First-principles data

| Crystal | Symmetry | System | Functional | Remark | E_surf [J/m^2] |
|---|---|---|---|---|---|
| (1 0 0)-oriented La2Pd2Sn surface | P4/mbm | 11.7 Å film | PET-MAD-S 1.6 (machine-learned potential) | - | 1.2 |
| (0 0 1)-oriented C2TcU surface | Pnma | 11.0 Å film | SevenNet-0 (machine-learned potential) | - | 2.1 |
| (1 0 0)-oriented CrV5 surface | Cmmm | 6.2 Å film | r²SCAN+rVV10 | - | 3.2 |
| (10-11)-oriented In3Se2 surface | R-3m | 7.0 Å film | PET-OMAD-S (machine-learned potential) | - | 0.5 |
| USb (uranium monoantimonide) | Fm-3m | (1 1 0) surface plane, 8.6 Å film | DFT-r2SCAN | - | 1.0 |
| (11-20)-oriented C2Nb2TaV surface | P3m1 | 9.2 Å film | MACE-MPA-0 (machine-learned potential) | - | 2.8 |
| (1 0 0)-oriented Cu5Ni2Pt surface | I4/mmm | 5.4 Å film | DFT-HSE06 | doubtful: it includes the strain energy of another functional's geometry | 1.2 |
| (0 1 0)-oriented RuSiTi surface | Pnma | 5.9 Å film | DFT-PBEsol | - | 2.7 |
| Ni3Si4 | C2/m | (010) surface, 5.4 Å film | DFT (LDA) | doubtful: it includes the strain energy of another functional's geometry | 2.0 |
| BaMgO2 | P4/nmm | (100) surface, 5.9 Å film | PBEsol+D3 | doubtful: it includes the strain energy of another functional's geometry | 1.2 |
| (1 1 0)-oriented quaternary Heusler CoFeSnTi surface | - | 4.2 Å film | PBEsol+SOC | doubtful: it includes the strain energy of another functional's geometry | 1.9 |
| Ti2Mo3Si4 | P21/c | (100) surface, 12.3 Å film | DFT (LDA) | doubtful: it includes the strain energy of another functional's geometry | 2.2 |
| (11-20)-oriented Cd3HgTe4 surface | P3m1 | 11.5 Å film | DFT-PBEsol | - | 0.2 |
| (1 0 1)-oriented Mg2PdSn2 surface | I41/amd | 9.1 Å film | MACE-MPA-0 (machine-learned potential) | - | 0.6 |
| (1 0 0)-oriented AsLaNiRhSn surface | P4/nmm | 6.4 Å film | HSEsol | doubtful: it includes the strain energy of another functional's geometry | 1.3 |
| (0 1 0)-oriented Al2Ga3P4Sb surface | Cm | 5.9 Å film | PET-MAD-S 1.6 (machine-learned potential) | - | 0.9 |
| (0001)-oriented Au2Ga2Sn surface | P63/mmc | 12.8 Å film | DFT-HSE06 | doubtful: it includes the strain energy of another functional's geometry | 0.8 |
| (1 1 0)-oriented Ir2Lu5 surface | C2/c | 11.6 Å film | BLYP | doubtful: it includes the strain energy of another functional's geometry | 1.1 |
| (1 0 0)-oriented AuGa surface | Pnma | 12.1 Å film | DFT-PBEsol | - | 1.0 |
| (1 1 0)-oriented Mo3Ta4W4 surface | C2/m | 8.9 Å film | r²SCAN+rVV10 | - | 3.7 |
| (1 1 0)-oriented CTaZr surface | C2/m | 9.1 Å film | r²SCAN+SOC | - | 2.8 |
| RhGa4 | P-421c | (001) surface, 9.7 Å film | PET-OMat-S (machine-learned potential) | - | 0.9 |
| (11-20)-oriented C2N2TaTi3 surface | R-3m | 7.6 Å film | SCAN+rVV10 | doubtful: it includes the strain energy of another functional's geometry | 3.5 |
| (0 0 1)-oriented SiWZr surface | Pnma | 8.2 Å film | DFT (LDA) | doubtful: it includes the strain energy of another functional's geometry | 2.8 |